Simulation summary

According to harmonic transition-state theory on rev-vdW-DF2, the splitting of adsorbed RuF into ruthenium and fluorine adatoms on the (0001) face of ruthenium already covered with 15.7 silicon atoms per square nanometer (A = 1.02 nm²) (remark: this method missed its lab check on clean surfaces' barriers; the barrier may be too high, as the path starts above the reactants' lowest state; the saddle has no imaginary mode on a rigid slab; the layer is metastable; an earlier saddle may be higher) has a log10(k1/s⁻¹), forward step, T = 200 °C of 6.2, a log10(k1/s⁻¹), forward step, T = 300 °C of 7.2, a log10(k1/s⁻¹), forward step, T = 400 °C of 8.0 and a log10 of the reverse rate coefficient in s⁻¹ per surface site at 300 °C, for unit coverages of the reacting species of 7.4. According to harmonic transition-state theory on RPBE//rev-vdW-DF2, the reaction star-C4* → CCC* + C* on Si-terminated IrSi(011) (axes b < a < c) (star-C4: three bare carbon atoms around a fourth) has a log10(k1/s⁻¹), forward step, T = 200 °C of 0.5, a log10(k1/s⁻¹), forward step, T = 300 °C of 2.8, a log10(k1/s⁻¹), forward step, T = 400 °C of 4.5 and a log10 of the reverse rate coefficient in s⁻¹ per surface site at 300 °C, for unit coverages of the reacting species of 4.7. At the harmonic transition-state theory on rev-vdW-DF2 level, *Al(CH3O)(CH3) → *Al(CH3) + *CH3O on the Al-terminated (110) facet of Al3Ta (remark: this method missed its lab check on barriers) shows a log10(k1/s⁻¹), forward step, T = 200 °C of 4.1, a log10(k1/s⁻¹), forward step, T = 300 °C of 5.5, a log10(k1/s⁻¹), forward step, T = 400 °C of 6.5 and a log10 of the reverse rate coefficient in s⁻¹ per surface site at 300 °C, for unit coverages of the reacting species of 10.6. At the harmonic transition-state theory on rev-vdW-DF2 level, CH2N* → CH2* + N* on the Mo/N-terminated β-Mo2N(001) surface (remark: this method missed its lab check on barriers) shows a log10(k1/s⁻¹), forward step, T = 200 °C of 0.5, a log10(k1/s⁻¹), forward step, T = 300 °C of 2.8, a log10(k1/s⁻¹), forward step, T = 400 °C of 4.4 and a log10 of the reverse rate coefficient in s⁻¹ per surface site at 300 °C, for unit coverages of the reacting species of -2.0. At the harmonic transition-state theory on r2SCAN+rVV10//rev-vdW-DF2 level, loss of one Br atom from adsorbed SiBr2I2 to the surface, forming SiBrI2* and Br*, on Si-terminated NbSi2(10-12) (remark: the same calculation in rev-vdW-DF2 missed its lab check on barriers; further bonds break past the saddle) shows a log10(k1/s⁻¹), forward step, T = 200 °C of 10.5, a log10(k1/s⁻¹), forward step, T = 300 °C of 10.9, a log10(k1/s⁻¹), forward step, T = 400 °C of 11.2, a log10 of the reverse rate coefficient in s⁻¹ per surface site at 300 °C, for unit coverages of the reacting species of -3.0 and a log10 of the reactive sticking probability at 300 °C of -0.6. At the harmonic transition-state theory on RPBE//rev-vdW-DF2 level, the reaction SiBr3* → SiBr2* + Br* on Mo(111) shows a log10(k1/s⁻¹), forward step, T = 200 °C of 11.5, a log10(k1/s⁻¹), forward step, T = 300 °C of 11.7, a log10(k1/s⁻¹), forward step, T = 400 °C of 11.9 and a log10 of the reverse rate coefficient in s⁻¹ per surface site at 300 °C, for unit coverages of the reacting species of 3.1. According to harmonic transition-state theory on optB88-vdW//rev-vdW-DF2, SiCl* dissociation to Cl* and Si* on the Si-terminated (112) surface of tetragonal WSi2 (remark: the same calculation in rev-vdW-DF2 missed its lab check on barriers) has a log10(k1/s⁻¹), forward step, T = 200 °C of 9.0, a log10(k1/s⁻¹), forward step, T = 300 °C of 9.6, a log10(k1/s⁻¹), forward step, T = 400 °C of 10.0 and a log10 of the reverse rate coefficient in s⁻¹ per surface site at 300 °C, for unit coverages of the reacting species of 4.7. At the harmonic transition-state theory on rev-vdW-DF2 level, the H-transfer step from adsorbed CH2CHCHC to the W(110) surface, CH2CHCHC* → CHCHCHC* + H* (remark: this method missed its lab check on barriers) shows a log10(k1/s⁻¹), forward step, T = 200 °C of 11.6, a log10(k1/s⁻¹), forward step, T = 300 °C of 11.9, a log10(k1/s⁻¹), forward step, T = 400 °C of 12.1 and a log10 of the reverse rate coefficient in s⁻¹ per surface site at 300 °C, for unit coverages of the reacting species of 3.9. According to harmonic transition-state theory on optB88-vdW//rev-vdW-DF2, loss of one H atom from adsorbed CH2CNCH2 to the surface, forming CH2CNCH* and H*, on Al-terminated RuAl(100) (remark: the same calculation in rev-vdW-DF2 missed its lab check on barriers; the barrier may be too low, as DFT didn't follow the whole path) has a log10(k1/s⁻¹), forward step, T = 200 °C of -4.4, a log10(k1/s⁻¹), forward step, T = 300 °C of -1.2, a log10(k1/s⁻¹), forward step, T = 400 °C of 1.0 and a log10 of the reverse rate coefficient in s⁻¹ per surface site at 300 °C, for unit coverages of the reacting species of 4.9. At the harmonic transition-state theory on RPBE//rev-vdW-DF2 level, the surface step AlH3I* + TiI3* → TiHI3* + AlH2I* on the aluminum-terminated (110) face of Al3Ti shows a base-10 logarithm of the per-site forward rate constant in s⁻¹ at 200 °C and unit coverages of 9.8, a base-10 logarithm of the per-site forward rate constant in s⁻¹ at 300 °C and unit coverages of 10.3, a base-10 logarithm of the per-site forward rate constant in s⁻¹ at 400 °C and unit coverages of 10.6 and a log10 of the reverse rate coefficient in s⁻¹ per surface site at 300 °C, for unit coverages of the reacting species of 7.4. According to harmonic transition-state theory on RPBE//rev-vdW-DF2, the reaction acac* → CH3C(O)CHC(CH2)O* + H* on Cu(111) (acac: acetylacetonate) has a log10(k1/s⁻¹), forward step, T = 200 °C of -2.9, a log10(k1/s⁻¹), forward step, T = 300 °C of -0.4, a log10(k1/s⁻¹), forward step, T = 400 °C of 1.5 and a log10 of the reverse rate coefficient in s⁻¹ per surface site at 300 °C, for unit coverages of the reacting species of 8.2. According to harmonic transition-state theory on r2SCAN+rVV10//rev-vdW-DF2, the I-transfer step from adsorbed IrI2 to the Ir(111) surface, IrI2* → IrI* + I* (remark: the same calculation in rev-vdW-DF2 missed its lab check on barriers) has a log10(k1/s⁻¹), forward step, T = 200 °C of 9.0, a log10(k1/s⁻¹), forward step, T = 300 °C of 9.6, a log10(k1/s⁻¹), forward step, T = 400 °C of 10.0 and a log10 of the reverse rate coefficient in s⁻¹ per surface site at 300 °C, for unit coverages of the reacting species of 8.9. At the harmonic transition-state theory on r2SCAN+rVV10//rev-vdW-DF2 level, the H-transfer step from adsorbed CH3NC(CH3)NCH2 to the Rh(111) surface, CH3NC(CH3)NCH2* → CH3NC(CH3)NCH* + H* (remark: the same calculation in rev-vdW-DF2 missed its lab check on barriers; the slab's lower magnetic state isn't used) shows a log10(k1/s⁻¹), forward step, T = 200 °C of 7.9, a log10(k1/s⁻¹), forward step, T = 300 °C of 8.8, a log10(k1/s⁻¹), forward step, T = 400 °C of 9.5, a log10 of the reverse rate coefficient in s⁻¹ per surface site at 300 °C, for unit coverages of the reacting species of 6.8 and a log10 of the reactive sticking probability at 300 °C of 0.0. According to harmonic transition-state theory on RPBE//rev-vdW-DF2, the reaction C2* → 2 C* on Si-terminated tetragonal MoSi2(112) (remark: the surface itself rearranges; a much lower path may exist) has a log10(k1/s⁻¹), forward step, T = 200 °C of -8.5, a log10(k1/s⁻¹), forward step, T = 300 °C of -4.7, a log10(k1/s⁻¹), forward step, T = 400 °C of -2.0 and a log10 of the reverse rate coefficient in s⁻¹ per surface site at 300 °C, for unit coverages of the reacting species of 0.4. At the harmonic transition-state theory on r2SCAN+rVV10//rev-vdW-DF2 level, the reaction SiI2N(CH3)2* → SiIN(CH3)2* + I* on Si-terminated C54-TiSi2(111) (remark: the same calculation in rev-vdW-DF2 missed its lab check on barriers) shows a log10(k1/s⁻¹), forward step, T = 200 °C of 9.0, a log10(k1/s⁻¹), forward step, T = 300 °C of 9.6, a log10(k1/s⁻¹), forward step, T = 400 °C of 10.1 and a log10 of the reverse rate coefficient in s⁻¹ per surface site at 300 °C, for unit coverages of the reacting species of 8.7. According to harmonic transition-state theory on rev-vdW-DF2, CH3CH(CH3)NC(CH3)NC(CH3)CH3* → CH3CH(CH3)NC(CH3)NC(CH2)CH3* + H* on Co/Si-terminated CoSi(100) (remark: this method missed its lab check on barriers) has a log10(k1/s⁻¹), forward step, T = 200 °C of 11.0, a log10(k1/s⁻¹), forward step, T = 300 °C of 11.4, a log10(k1/s⁻¹), forward step, T = 400 °C of 11.7, a log10 of the reverse rate coefficient in s⁻¹ per surface site at 300 °C, for unit coverages of the reacting species of 7.7 and a log10 of the reactive sticking probability at 300 °C of 0.0.